An As_Si-S_Si pair in Si was studied in HSE06, where its pair binding energy ((As_Si-S_Si)^1+ from As_Si^1+ + S_Si^0, isolated defects minus complex) equals 1.19 eV and its pair binding energy ((As_Si-S_Si)^0 from As_Si^1+ + S_Si^0 + e⁻, isolated defects minus complex) equals 1.28 eV.
Within r2SCAN, the (111) face of MoO3 in Cmcm, #63 (terminated by a half layer of O over O and O) is found to have a surface energy per unit area of 0.37 J/m^2.
The (11-20) face of CuCrO2 in P6_3/mmc, #194 (terminated by CuCrO2 over CuCrO2) was studied in r2SCAN+U, where its surface energy per unit area equals 1.57 J/m^2.
Within r2SCAN with HSE06 band edges, the point defect v_As in ordered BeGeAs0.5P1.5 in C2, #5 is found to have a ZPL (h⁺ capture at q = -1) of 0.91 eV, a relaxation energy for hole capture in charge state -1 of 0.19 eV, an average phonon energy for hole capture in charge state -1 of 31 meV, a Huang–Rhys factor S (lower bound, hole capture, q = -1) of 6.0, a classical barrier height Eb for nonradiative h⁺ capture at q = -1 of 0.69 eV and an Eem (radiative h⁺ capture, initial charge -1) of 0.72 eV.
The point defect Ni_Ga in YGaS3 in Ama2, #40 was studied in HSE06, where its (1+/0) CTL above the VBM equals 0.00 eV, its (1+/0) CTL below the CBM equals 2.84 eV, its (0/1−) CTL above the VBM equals 0.72 eV, its (0/1−) CTL below the CBM equals 2.12 eV, its (1−/2−) CTL above the VBM equals 2.76 eV and its (1−/2−) CTL below the CBM equals 0.09 eV.
The point defect P_Se in AgIn3P2Se2 in P-4m2, #115 was studied in HSE06, where its (0/1−) CTL above the VBM equals 0.75 eV and its (0/1−) CTL below the CBM equals 0.19 eV.
Within r2SCAN, a single platinum impurity atom in Ti5NiSb3 in P6_3/mcm, #193 (remark: it replaces Ni) is found to have a dissolution energy at saturation of 0.32 eV and a solute misfit volume of 6.4 Å³ per solute atom.
Within r2SCAN, the (110) face of L12 VCo3 (terminated by a half layer of Co over VCo) is found to have a WF of 4.62 eV.
PdF2 in P2_1/c, #14 was studied in r2SCAN+rVV10, where its exfoliation energy (E_exf) equals 22.6 meV/Å², its energy per atom required to isolate a layer from the bulk equals 85 meV per atom, its exfoliation energy relative to a lower-energy bulk stacking equals 25.1 meV/Å², its monolayer E_vac − E_VBM equals 7.05 eV and its electron affinity EEA of the free-standing monolayer equals 5.75 eV.
Within r2SCAN+rVV10 with HSE06 band edges, Co on Cu's site in Cu2CdGeTe3S in Cm (in the growth that favours it most) (remark: further charges may be stable) is found to have an E_form at the VBM (q = +1) of 0.39 eV, an E_form at the VBM (q = 0) of 0.77 eV and an E_form at the VBM (q = -1) of 2.12 eV.
The point defect Eu_Sr in BaSrMgSi2O7 in P2_1, #4 was studied in r2SCAN with HSE06 band edges, where its number of unpaired spins in charge state +1 equals 6 and its number of unpaired spins in charge state 0 equals 7.
Within r2SCAN, In-vacancy-assisted migration of In-site Sn in InP (2- charge state) is found to have a migration barrier for 3D diffusion of 1.96 eV and a highest saddle-point energy for solute jumps of 1.96 eV.
The (100) face of cubic Laves phase YIr2 (terminated by a half layer of Ir over Y) was studied in r2SCAN, where its outward shift δz of outer Ir atoms with respect to mid-slab equals -0.20 angstrom.
Within HSE06, a F_C-O_i pair in 4H-SiC is found to have a pair binding energy (p-type limit, EF = Ev, isolated defects minus complex) of 2.56 eV, a pair binding energy (EF = Ev + Eg/2, isolated defects minus complex) of 5.16 eV, a pair binding energy (n-type limit, EF = Ec, isolated defects minus complex) of 3.77 eV and a pair binding energy (neutral defects, isolated defects minus complex) of 5.18 eV.
The (10-10) face of Rb2ZrF6 in P-3m1, #164 (terminated by RbF over 2 F, from the bulk band edges) was studied in r2SCAN, where its ionisation energy equals 7.90 eV.
Within HSE06, the (110) face of alpha-KErW2O8 (terminated by O over 2 O, from the bulk band edges) (remark: 4f levels left out) is found to have an electron affinity of 2.92 eV.
Within r2SCAN+rVV10, the (10-10) face of BaAuSb in P6_3/mmc, #194 (terminated by Au (out of AuSb) over Sb (out of AuSb) and 2 Ba) is found to have a directionally averaged tensile surface stress of -0.7 N/m.
Within r2SCAN+rVV10 with HSE06 band edges, the point defect Si_Al in SrAl2Se4 in Cccm, #66 (remark: further charges may be stable) is found to have a number of unpaired spins in charge state +1 of 0.00, a number of unpaired spins in charge state 0 of 1, a number of unpaired spins in charge state -1 of 0.00 and a number of unpaired spins in charge state -3 of 0.00.
Within HSE06, a Mg_Sc-N_O pair in cubic Sc2O3 (remark: Mg_Sc–N_O(+4) can rearrange into a lower defect; the host may rearrange around Mg_Sc–N_O(+4); shallow levels aren't counted) is found to have a highest stable q of 4 e.
The (110) face of Ho2NiSn6 in Cmmm, #65 (terminated by Sn over Ho) was studied in r2SCAN, where its WF equals 4.11 eV.
The point defect N_S in AgBiS2 in R-3m, #166 (defect formation energy minimized over growth conditions) was studied in r2SCAN with HSE06 band edges, where its formation energy with the Fermi level at midgap equals 2.95 eV.
Within r2SCAN with HSE06 band edges, Cd vacancy in Cd2ZnS3 in Imm2 (remark: further charges may be stable) is found to have a zero-phonon line energy E_ZPL for capture of an electron by the defect with charge -1 of 1.18 eV, a reorganisation energy λ for electron capture by a centre of charge -1 of 0.51 eV, an average phonon energy for electron capture in charge state -1 of 19 meV, a Huang–Rhys factor (lower bound) for electron capture in the -1 charge state of 26.2, a classical electron capture barrier ΔEb (initial charge -1) of 0.22 eV and a peak photon energy emitted if electron capture by the -1 charge state is radiative of 0.67 eV.
Within r2SCAN+rVV10, the (10-11) face of Sb3Se4 in R-3m, #166 (terminated by Se over Sb, Se and Sb) is found to have an outward shift δz of outer Se atoms with respect to mid-slab of -0.70 angstrom.
The (013) face of Y3C in Immm, #71 (terminated by a half layer of Y over Y and C) was studied in r2SCAN+rVV10, where its outward shift δz of outer Y atoms with respect to mid-slab equals -0.23 angstrom.
Sm2Ru2O7 pyrochlore was studied in r2SCAN, where its V/N equals 12.4 Å³ per atom.
BaZrN2 in P4/nmm, #129 was studied in r2SCAN with HSE06 band edges, where its p-type doping limit above the VBM equals 0.42 eV and its n-type doping limit (E_CBM − EF) equals -1.04 eV.
Within HSE06, Hg vacancy in AgHg2AlTe4 in I-42m is found to have a (0/2−) CTL above the VBM of 0.29 eV and a (0/2−) CTL below the CBM of 0.68 eV.
Tl8NpS6 in R-3, #148 was studied in r2SCAN+rVV10, where its exfoliation energy (E_exf) equals 23.8 meV/Å², its energy per atom required to isolate a layer from the bulk equals 76 meV per atom, its monolayer E_vac − E_VBM equals 4.21 eV and its electron affinity EEA of the free-standing monolayer equals 2.98 eV.
The (100) surface of Pd4Se in P-421c (ending in half a plane of Se over Pd) was studied in r2SCAN, where its WF equals 4.95 eV.
Within r2SCAN+rVV10 with HSE06 band edges, the point defect v_Se in rock-salt PbSe (remark: further charges may be stable) is found to have a (2+/0) CTL above the VBM of 0.60 eV and a (2+/0) CTL below the CBM of 0.12 eV.
The (013) surface of BaSr2Ga4 in Immm (ending in half a plane of Ba over Ga) was studied in r2SCAN, where its surface energy per unit area equals 0.76 J/m^2.
The (001) face of LaIrSiP in P4/nmm, #129 (terminated by P over La) was studied in r2SCAN, where its WF equals 4.04 eV.